ωB97M-V/C-PCM//B3LYP-D4 with no outer waters gives the aqueous equilibrium [Sc(H2O)7]³⁺ + C10H12N2O8⁴⁻ ⇌ [Sc(C10H12N2O8)(H2O)]⁻ + 6 H2O (ligand, in any protonation state: ethylenediaminetetraacetate) (remark: the same calculation in ωB97M-V/SMD missed its lab check) a log10 of the association constant at 25 °C of 85.5.
ωB97M-V/SMD//B3LYP-D4 with no outer waters predicts that Cu(H$_{2}$O)$_{4}$+ + C$_{10}$H$_{8}$N$_{2}$ = Cu(C$_{10}$H$_{8}$N$_{2}$)(H$_{2}$O)$_{2}$+ + 2 H$_{2}$O (in water) (ligand, in any protonation state: 2,2′-bipyridine) (remark: this method missed its lab check; the method's mean absolute error on like measurements is 9.3 log units) has a log10 of the association constant at 25 °C of 10.1 and a standard Gibbs free energy change for the reaction at 25 °C of -57.6 kJ mol⁻¹.
DLPNO-CCSD(T)/CBS//B3LYP-D4 plus ωB97M-V/SMD solvation with no outer waters gives the binding of NO$_{3}$⁻ to [Hg(NO$_{3}$)(H$_{2}$O)$_{5}$]⁺ in water to form [Hg(NO$_{3}$)$_{2}$(H$_{2}$O)$_{4}$] and H$_{2}$O (ligand, in any protonation state: nitrate) (remark: the same calculation in ωB97M-V/SMD missed its lab check; the method's mean absolute error on like measurements is 9.5 log units) a log10 of the association constant at 25 °C of 1.7.
r2SCAN-D4/SMD//B3LYP-D4 with 12 explicit outer waters predicts that the complexation equilibrium [Cu(H$_{2}$O)$_{4}$]⁺ + C$_{5}$H$_{10}$NO$_{2}$S⁻ ⇄ [Cu(C$_{5}$H$_{10}$NO$_{2}$S)(H$_{2}$O)$_{2}$] + 2 H$_{2}$O in water (ligand, in any protonation state: L-methioninate) (remark: the same calculation in ωB97M-V/SMD missed its lab check; the method's mean absolute error on like measurements is 2.9 log units) has a log10 of the association constant at 25 °C of 11.7.
ωB97M-V/SMD//B3LYP-D4 with 12 explicit outer waters gives the aqueous complexation reaction [La(H$_{2}$O)$_{9}$]³⁺ + SO$_{4}$²⁻ = [La(SO$_{4}$)(H$_{2}$O)$_{8}$]⁺ + H$_{2}$O (ligand, in any protonation state: sulfate) (remark: this method missed its lab check; the method's mean absolute error on like measurements is 2.5 log units) a log10 of the association constant at 25 °C of 3.9 and a standard Gibbs free energy change for the reaction at 25 °C of -22.5 kJ mol⁻¹.
ωB97M-V/SMD//B3LYP-D4 with 12 explicit outer waters gives the displacement of one H$_{2}$O from [Ba(H$_{2}$O)$_{9}$]²⁺(aq) by NO$_{3}$⁻(aq) to form [Ba(NO$_{3}$)(H$_{2}$O)$_{8}$]⁺(aq) (ligand, in any protonation state: nitrate) (remark: this method missed its lab check; the method's mean absolute error on like measurements is 2.5 log units) a log10 of the association constant at 25 °C of 2.5 and a standard Gibbs free energy change for the reaction at 25 °C of -14.0 kJ mol⁻¹.
LC-ωPBE-D3(BJ)/SMD//B3LYP-D4 with no outer waters predicts that the binding of C$_{2}$H$_{3}$O$_{2}$⁻ to [Pd(C$_{2}$H$_{3}$O$_{2}$)(H$_{2}$O)$_{3}$]⁺ in water to form [Pd(C$_{2}$H$_{3}$O$_{2}$)$_{2}$(H$_{2}$O)$_{2}$] and H$_{2}$O (ligand, in any protonation state: acetate) (remark: the same calculation in ωB97M-V/SMD missed its lab check; the method's mean absolute error on like measurements is 10.4 log units) has a log10 of the association constant at 25 °C of 10.5.
ωB97M-V/SMD//B3LYP-D4 with 12 explicit outer waters gives NH$_{3}$ binding to [Sn(H$_{2}$O)$_{5}$]²⁺ in water (giving [Sn(NH$_{3}$)(H$_{2}$O)$_{4}$]²⁺ + H$_{2}$O) (remark: this method missed its lab check; the method's mean absolute error on like measurements is 2.5 log units) a log10 of the association constant at 25 °C of 2.5 and a standard Gibbs free energy change for the reaction at 25 °C of -14.6 kJ mol⁻¹.
LC-ωPBE-D3(BJ)/SMD//B3LYP-D4 with no outer waters predicts that the aqueous equilibrium [Ce(H2O)8]³⁺ + C4H5NO4²⁻ ⇌ [Ce(C4H5NO4)(H2O)6]⁺ + 2 H2O (ligand, in any protonation state: iminodiacetate) (remark: the same calculation in ωB97M-V/SMD missed its lab check; the method's mean absolute error on like measurements is 10.4 log units; a structure keeps a stray imaginary mode) has a log10 of the association constant at 25 °C of 17.3.
r2SCAN-D4/SMD//B3LYP-D4 with 12 explicit outer waters gives the aqueous equilibrium [Sn(SO4)(H2O)3] + SO4²⁻ ⇌ [Sn(SO4)2(H2O)2]²⁻ + H2O (ligand, in any protonation state: sulfate) (remark: the same calculation in ωB97M-V/SMD missed its lab check; the method's mean absolute error on like measurements is 2.9 log units) a log10 of the association constant at 25 °C of -0.4.
r2SCAN-D4/SMD//B3LYP-D4 with no outer waters gives the aqueous equilibrium [Au(C2H4O2)(OH)(H2O)2]²⁺ + C2H3O2⁻ ⇌ [Au(C2H3O2)2(H2O)2]⁺ + H2O (ligand, in any protonation state: acetate) (remark: the same calculation in ωB97M-V/SMD missed its lab check; the method's mean absolute error on like measurements is 10.1 log units) a log10 of the association constant at 25 °C of 21.4.
PBE0-D3(BJ)/SMD//B3LYP-D4 with 12 explicit outer waters predicts that the aqueous equilibrium [Ca(H2O)8]²⁺ + SO4²⁻ ⇌ [Ca(SO4)(H2O)7] + H2O (ligand, in any protonation state: sulfate) (remark: the same calculation in ωB97M-V/SMD missed its lab check; the method's mean absolute error on like measurements is 3.3 log units) has a log10 of the association constant at 25 °C of 5.7.
PBE0-D3(BJ)/SMD//B3LYP-D4 with no outer waters predicts that C$_{2}$H$_{3}$N$_{3}$ binding to [Fe(C$_{2}$H$_{3}$N$_{3}$)(H$_{2}$O)$_{5}$]²⁺ in water (giving [Fe(C$_{2}$H$_{3}$N$_{3}$)$_{2}$(H$_{2}$O)$_{4}$]²⁺ + H$_{2}$O) (ligand, in any protonation state: 1,2,4-triazole) (remark: the same calculation in ωB97M-V/SMD missed its lab check; the method's mean absolute error on like measurements is 10.0 log units) has a log10 of the association constant at 25 °C of -1.8.
ωB97M-V/SMD//B3LYP-D4 with no outer waters gives the ligand substitution [Mo(H$_{2}$O)$_{6}$]³⁺ + C$_{5}$H$_{7}$O$_{2}$⁻ → [Mo(C$_{5}$H$_{7}$O$_{2}$)(H$_{2}$O)$_{4}$]²⁺ + 2 H$_{2}$O in water (ligand, in any protonation state: acetylacetonate) (remark: this method missed its lab check; the method's mean absolute error on like measurements is 9.3 log units) a log10 of the association constant at 25 °C of 24.6 and a standard Gibbs free energy change for the reaction at 25 °C of -140.3 kJ mol⁻¹.
LC-ωPBE-D3(BJ)/SMD//B3LYP-D4 with no outer waters gives Br⁻ coordination to aqueous [Mg(H$_{2}$O)$_{6}$]²⁺ forming [MgBr(H$_{2}$O)$_{5}$]⁺ and releasing H$_{2}$O (remark: the same calculation in ωB97M-V/SMD missed its lab check; the method's mean absolute error on like measurements is 10.4 log units) a log10 of the association constant at 25 °C of 3.3.
r2SCAN-D4/SMD//B3LYP-D4 with no outer waters gives the displacement of one H$_{2}$O from [Ba(H$_{2}$O)$_{9}$]²⁺(aq) by C$_{2}$H$_{4}$NO$_{2}$⁻(aq) to form [Ba(C$_{2}$H$_{4}$NO$_{2}$)(H$_{2}$O)$_{8}$]⁺(aq) (ligand, in any protonation state: glycinate) (remark: the same calculation in ωB97M-V/SMD missed its lab check; the method's mean absolute error on like measurements is 10.1 log units) a log10 of the association constant at 25 °C of 4.4.